With HSE06, we obtain for the Pt_{Ga} defect in CuAu-type In0.5Ga0.5As (atomically ordered alloy, global-minimum geometry for each charge state q) (remark: the spin is unsure; not checked against measurements) a formation energy change ΔE_form at the VBM for defect charge +1 and a -1.5% hydrostatic change in cell volume of -14 meV, a formation energy change ΔE_form at the VBM for defect charge +1 and a +1.5% hydrostatic change in cell volume of 12 meV, a formation energy at -2% (001) biaxial strain relative to the unstrained crystal, charge state +1, Fermi level at the valence band maximum of 183 meV, a formation energy at +2% (001) biaxial strain relative to the unstrained crystal, charge state +1, Fermi level at the valence band maximum of -139 meV, an E_form(ε = -1%) − E_form(ε = 0), uniaxial σ ∥ [100] in tetragonal indexing, q = +1, E_F = E_V, lowest-energy orientation of 17 meV and an E_form(ε = +1%) − E_form(ε = 0), uniaxial σ ∥ [100] in tetragonal indexing, q = +1, E_F = E_V, lowest-energy orientation of -67 meV.
Calculations on the Cu_{Y} defect in bixbyite yttrium oxide (charge -2, on the Y site with 6 O at 2.25 to 2.33 Å, atom: O with 3 Y at 2.13 to 2.22 Å, 2.6 Å from the defect) with r²SCAN ΔSCF (remark: such values missed their lab check) yield a ΔBE(O 1s) vs. defect-free bulk of -1.27 eV, an initial-state O 1s binding-energy shift with respect to the pristine crystal of -1.25 eV and a final-state contribution to the O 1s core-level shift relative to the perfect crystal of -0.02 eV.
Calculations on V_O + N near the interface of a-Al2O3 on a-InGaZnO4 (in the amorphous Al2O3, 5.1 Å away from interface 2) with HISS (remark: one site in one model; includes a wider rearrangement of the stack; a lower structure may be missing; the defect moves or rebonds away from this site; an unsure charge correction; not checked against measurements) yield an energy released on binding a free N atom, with the Fermi level at the valence-band maximum of amorphous InGaZnO4 of 8.94 eV.
Calculations on the recoil ejection of HF from the surface of β-Si3N4(0001) with 6.0 NH2 and 6.0 NH per nm², then modified (added HF: 1.3 per nm²) (kick along the outward normal to the group HF as a whole, which has no covalent bonds to the surface and whose F lies 0.94 Å below the highest atom, 1.50 nm² cell at 0 K, one trajectory after a recoil of 1.511 eV) with r²SCAN molecular dynamics (remark: may be off, as the trajectory didn't conserve energy well) yield a m(HF) within the atomic spheres at t = 14.8 fs of 0.00 Bohr magnetons, a m(HF) within the atomic spheres at t = 29.8 fs of 0.00 Bohr magnetons, a m(HF) within the atomic spheres at t = 46.3 fs of 0.00 Bohr magnetons, a m(HF) within the atomic spheres at t = 65.78 fs of 0.00 Bohr magnetons, a m(HF) within the atomic spheres at t = 88.13 fs of 0.00 Bohr magnetons and a m(HF) within the atomic spheres at t = 113.03 fs of 0.00 Bohr magnetons.
With LDA on r²SCAN+rVV10 geometries, we obtain for free-standing wz-GaN(0001) (bulk space group P6_3mc, thickness of 7 cation layers) (2×2 supercell, 3 × (OH⁻ on the +P face, H⁺ on the −P face), 1 In_Ga per 35 Å² cell in the outermost +P cation layer) (remark: not checked against measurements; sensitive to the arrangement of H) a change in vacuum-level discontinuity on dopant incorporation (surface with positive polarization charge minus surface with negative polarization charge) of 0.10 eV.
Calculations on a SnSSe (S-Sn-Se from the bottom) on HfSe2 bilayer with the HfSe2 layer on AbC and the SnSSe layer on CbA sites (stacking order: bottom → top, anions: uppercase, in-plane lattices: strained to match) with rev-vdW-DF2 (remark: not checked against measurements; rough, as the gap is nearly or fully closed) yield an electrostatic potential offset between vacuum plateaus (top minus bottom) of 323.0 mV.
With HSE06, we obtain for the (B_{C}–Ga_{Si}) defect complex in 4H-silicon carbide (lowest formation energy configuration for each q) (remark: not checked against measurements) a change in defect formation energy at -1.5% volumetric strain under hydrostatic deformation, charge state 0 of 197 meV, a change in defect formation energy at +1.5% volumetric strain under hydrostatic deformation, charge state 0 of -196 meV, an E_form(ε_biax = -2%) − E_form(ε_biax = 0), (001) plane, q = 0 of 327 meV, an E_form(ε_biax = +2%) − E_form(ε_biax = 0), (001) plane, q = 0 of -410 meV, a ΔE_form (-1% strain, uniaxial stress ∥ [100], q = 0, most stable orientation) of 18 meV and a ΔE_form (+1% strain, uniaxial stress ∥ [100], q = 0, most stable orientation) of -146 meV.
Calculations on an ordered monolayer of the carboxylic acid C3H6O2 (R-COOH → RCOO* + H*, R = ethyl, H* on a surface anion) on bare rutile TiO2(110) (5.23 molecules per nm², 2 per cell) with r²SCAN+rVV10 on rev-vdW-DF2 geometries (remark: not checked against measurements; sensitive to the slab's thickness; not every molecule is bonded to the surface; protons moved, so the layer isn't quite the equation's product) yield an average reaction energy per adsorbate (uncoated surface and gas as reference, negative = favourable) of -1.59 eV.
With r²SCAN ΔSCF, we obtain for the (Be_{Ga}–V_{N}) defect complex in hexagonal gallium nitride (charge 0, atom: Be with 3 N at 1.70 Å, part of the defect) (remark: such values missed their lab check, which had only other elements) a Be 1s core-level shift with respect to Be_Ga in the -1 charge state of 0.70 eV.
With HSE06-D3(BJ)//r²SCAN+rVV10, we obtain for the reaction O-H* + SiMe3(NMe2) → O-SiMe3* + HNMe2 (first ligand exchange) on SiO2(10-10) α-quartz surface bearing 7.6 vicinal silanols/nm² (lateral cell area of 1.31 nm²) (remark: r2SCAN+rVV10 missed its lab check on barriers; a barrierless path may exist; a higher saddle may lie on the way; a lower path may exist; other bonds change too; the saddle covers only a later part of the step; the saddle covers only part of the step) an energy barrier of the reverse surface reaction, from adsorbed products of 1.81 eV.
Calculations on NH2 adsorbed on hydroxylated tetragonal SrTiO3(001), SrO-terminated, with 3.3 OH bridging two Sr and 3.3 lattice OH per nm² (molecular adsorption, coverage 0.83 nm⁻²) with r²SCAN+rVV10 (remark: the real surface's reconstruction is left out; the surface is metastable, as it has a lower form) yield a net Bader charge of the adsorbate of -0.12 e, a ΔE_vac on adsorption of 0.06 eV and an absolute Hirshfeld spin moment of the adsorbate of 0.83 Bohr magnetons.
With r²SCAN ΔSCF on r²SCAN+rVV10 geometries, we obtain for an N atom (in a molecule with no bond to the surface; bonded to 2 C and Zr; accepting an H bond from O; one of 3 alike) of intact adsorbed ZrCp(NMe2)3 on hydroxylated α-Al2O3(0001), with 15.3 bridging OH per nm² (coverage 0.73 per nm²) (remark: not checked against measurements) a nitrogen 1s core-level binding-energy shift relative to gas-phase CpZr(NMe2)3 N bonded to 2 C and Zr, averaged over 3 atoms of -0.96 eV, an initial-state part of the N 1s shift (relative to N bonded to 2 C and Zr in gaseous ZrCp(NMe2)3, a mean over 3 such atoms) of -0.14 eV and a final-state (screening) part of the N 1s shift (relative to N bonded to 2 C and Zr in gaseous ZrCp(NMe2)3, a mean over 3 such atoms) of -0.82 eV.